Simulation summary

crystal  symmetry  method  result
Ta5As2P3  P-6m2  PET-OMat-S (machine-learned potential)  Hill-averaged shear modulus G_H 119.0 GPa; E_Hill 294.2 GPa; elastic constant C11 272.3 GPa; elastic constant C12 113.5 GPa; elastic constant C13 135.0 GPa; elastic constant C33 396.2 GPa
K4ICl7  P1, no. 1  DFT (PBEsol)  Hill-averaged shear modulus G_H 4.76 GPa; E_Hill 12.54 GPa; highest Gamma-point phonon wavenumber of the calculated cell 352.7 1/cm; ΔE_mix vs. C2/m KCl2 and C2/m KI2 47.98 meV/atom; ν_H 0.318; polycrystalline longitudinal sound velocity 2.851 km/s
AgTi4C2Sb  P-6m2, no. 187  PET-OMat-S (machine-learned potential)  Hill-averaged shear modulus G_H 57.15 GPa; E_Hill 148.6 GPa; elastic constant C11 222.1 GPa; elastic constant C12 86.22 GPa; elastic constant C13 75.99 GPa; elastic constant C33 195.8 GPa
Cd3N2 (cadmium nitride)  P63/mmc, no. 194  MACE-MPA-0 (machine-learned potential)  Hill-averaged shear modulus G_H 31.18 GPa; E_Hill 84.81 GPa; elastic constant C11 143.0 GPa; elastic constant C12 93.16 GPa; elastic constant C13 69.24 GPa; elastic constant C33 159.5 GPa
SrGeAs2O8  C2/m  MACE-MPA-0 (machine-learned potential)  Hill-averaged shear modulus G_H 41.08 GPa; E_Hill 100.8 GPa; ν_H 0.227; polycrystalline longitudinal sound velocity 5.165 km/s; transverse wave speed c_T in a polycrystalline solid 3.070 km/s; Debye temperature Θ_D from the average sound velocity 420.8 K
AgNiCo  I4mm, no. 107  EAM (force field)  Hill-averaged shear modulus G_H 43.57 GPa; E_Hill 117.8 GPa; ν_H 0.352; polycrystalline longitudinal sound velocity 4.521 km/s; transverse wave speed c_T in a polycrystalline solid 2.161 km/s; Debye temperature Θ_D from the average sound velocity 304.8 K
RhPtScMg  F-43m, no. 216  PET-MAD-S 1.6 (machine-learned potential)  Hill-averaged shear modulus G_H 42.46 GPa; E_Hill 114.6 GPa; elastic constant C11 152.9 GPa; elastic constant C12 113.7 GPa; elastic constant C44 70.78 GPa; ν_H 0.349
Mg2GeSiN4  I-4, no. 82  PET-OMat-S (machine-learned potential)  Hill-averaged shear modulus G_H 87.79 GPa; E_Hill 221.6 GPa; elastic constant C11 265.6 GPa; elastic constant C12 87.47 GPa; elastic constant C13 131.6 GPa; elastic constant C33 176.1 GPa
LaPtNi  Imma  PET-OMat-S (machine-learned potential)  Hill-averaged shear modulus G_H 38.15 GPa; E_Hill 103.2 GPa; ν_H 0.352; polycrystalline longitudinal sound velocity 3.771 km/s; transverse wave speed c_T in a polycrystalline solid 1.803 km/s; Debye temperature Θ_D from the average sound velocity 228.2 K
TiMoCN  P-3m1  PET-MAD-S 1.6 (machine-learned potential)  Hill-averaged shear modulus G_H 171.1 GPa; E_Hill 418.5 GPa; elastic constant C11 482.4 GPa; elastic constant C12 139.9 GPa; elastic constant C13 122.9 GPa; elastic constant C33 528.7 GPa
CsOsF6 (cesium hexafluoroosmate(V))  R-3, no. 148  vdW-DF-cx  Hill-averaged shear modulus G_H 7.83 GPa; E_Hill 19.87 GPa; elastic constant C11 29.88 GPa; elastic constant C12 8.95 GPa; elastic constant C13 4.20 GPa; elastic constant C33 34.70 GPa
Ga2InAgLa  Imm2, no. 44  PET-OMAD-S (machine-learned potential)  Hill-averaged shear modulus G_H 29.43 GPa; E_Hill 77.58 GPa; ν_H 0.318; polycrystalline longitudinal sound velocity 3.784 km/s; transverse wave speed c_T in a polycrystalline solid 1.955 km/s; Debye temperature Θ_D from the average sound velocity 233.9 K
Pt2W3Mo3  R32, no. 155  SevenNet-l3i5 (machine-learned potential)  Hill-averaged shear modulus G_H 66.32 GPa; E_Hill 183.7 GPa; elastic constant C11 351.7 GPa; elastic constant C12 201.5 GPa; elastic constant C13 242.4 GPa; elastic constant C33 318.7 GPa
La3Fe2Au2  C2/m  PET-OMat-S (machine-learned potential)  Hill-averaged shear modulus G_H 20.94 GPa; E_Hill 56.80 GPa; highest Gamma-point phonon wavenumber of the calculated cell 305.0 1/cm; ν_H 0.356; polycrystalline longitudinal sound velocity 3.213 km/s; transverse wave speed c_T in a polycrystalline solid 1.518 km/s
Ta2NbMoP4  P3m1  PET-MAD-S 1.6 (machine-learned potential)  Hill-averaged shear modulus G_H 114.8 GPa; E_Hill 281.8 GPa; elastic constant C11 271.3 GPa; elastic constant C12 88.61 GPa; elastic constant C13 124.2 GPa; elastic constant C33 362.6 GPa
Al4Ga3ZnSr2  P-4m2, no. 115  PET-OMAD-S (machine-learned potential)  Hill-averaged shear modulus G_H 23.76 GPa; E_Hill 62.15 GPa; elastic constant C11 82.82 GPa; elastic constant C12 36.68 GPa; elastic constant C13 35.91 GPa; elastic constant C33 104.5 GPa
AlNiRuSc  F-43m, no. 216  PET-OMat-S (machine-learned potential)  Hill-averaged shear modulus G_H 72.74 GPa; E_Hill 188.2 GPa; elastic constant C11 242.9 GPa; elastic constant C12 106.4 GPa; elastic constant C44 75.91 GPa; ν_H 0.293
Ag4CuCd  C2/m, no. 12  PET-MAD-S 1.6 (machine-learned potential)  Hill-averaged shear modulus G_H 23.99 GPa; E_Hill 65.92 GPa; ν_H 0.374; polycrystalline longitudinal sound velocity 3.456 km/s; transverse wave speed c_T in a polycrystalline solid 1.550 km/s; Debye temperature Θ_D from the average sound velocity 203.1 K
Mo3WTa2  P4/mmm, no. 123  PET-OMat-S (machine-learned potential)  Hill-averaged shear modulus G_H 87.33 GPa; E_Hill 233.7 GPa; elastic constant C11 397.5 GPa; elastic constant C12 163.4 GPa; elastic constant C13 162.1 GPa; elastic constant C33 391.2 GPa
V2GaInO8  C2/m, no. 12  DFT (PBEsol)  Hill-averaged shear modulus G_H 49.23 GPa; E_Hill 125.2 GPa; highest Gamma-point phonon wavenumber of the calculated cell 942.9 1/cm; ΔE_mix vs. Cmcm InVO4 and Cmcm GaVO4 -0.958 meV/atom; ν_H 0.272; polycrystalline longitudinal sound velocity 5.859 km/s
Nb3WSi3Ge  Pm, no. 6  PET-OMat-S (machine-learned potential)  Hill-averaged shear modulus G_H 38.74 GPa; E_Hill 107.6 GPa; ν_H 0.389; polycrystalline longitudinal sound velocity 5.205 km/s; transverse wave speed c_T in a polycrystalline solid 2.217 km/s; Debye temperature Θ_D from the average sound velocity 294.2 K
Sc3In3ZrSe8  R-3m  PET-OMAD-S+D3(BJ) (machine-learned potential)  Hill-averaged shear modulus G_H 29.98 GPa; E_Hill 72.06 GPa; elastic constant C11 84.78 GPa; elastic constant C12 18.24 GPa; elastic constant C13 21.68 GPa; elastic constant C33 70.50 GPa
ZnLi2Br3Cl  Cm, no. 8  PET-OMAD-S+D3(BJ) (machine-learned potential)  Hill-averaged shear modulus G_H 7.51 GPa; E_Hill 19.97 GPa; highest Gamma-point phonon wavenumber of the calculated cell 385.9 1/cm; ΔE_mix vs. P-42m Li2ZnBr4 and P-42m Li2ZnCl4 1.48 meV/atom; ν_H 0.329; polycrystalline longitudinal sound velocity 2.889 km/s
InCuNi2  P4/mmm, no. 123  SevenNet-l3i5 (machine-learned potential)  Hill-averaged shear modulus G_H 48.11 GPa; E_Hill 130.0 GPa; elastic constant C11 194.7 GPa; elastic constant C12 124.4 GPa; elastic constant C13 125.3 GPa; elastic constant C33 170.9 GPa